Q: What does r2SCAN give for Ti3NbN (Pm-3m)?
A: The dip position in the reflection spectrum is 490 nm and the R$_{min}$ at the reflectivity dip is 53 %.